* CuAu-I Ga<sub>0.5</sub>Al<sub>0.5</sub>As, iridium-for-aluminum substitution (Ir<sub>Al</sub>), alloy with ordered site occupancies: DD-RSH-CAM distance between Ir and its nearest neighbor As in the +2 charge state 2.35 Å, displacement of Ir from the lattice site in charge state +2 0.06 Å, distance between Ir and its nearest neighbor As in the +1 charge state 2.37 Å, displacement of Ir from the lattice site in charge state +1 0.05 Å, distance between Ir and its nearest neighbor As in the 0 charge state 2.37 Å, displacement of Ir from the lattice site in charge state 0 0.25 Å
* InAs, iridium-for-indium substitution (Ir<sub>In</sub>): r2SCAN+rVV10 distance between Ir and its nearest neighbor As in the +2 charge state 2.39 Å, displacement of Ir from the lattice site in charge state +2 0.06 Å, distance between Ir and its nearest neighbor As in the +1 charge state 2.39 Å, displacement of Ir from the lattice site in charge state +1 0.02 Å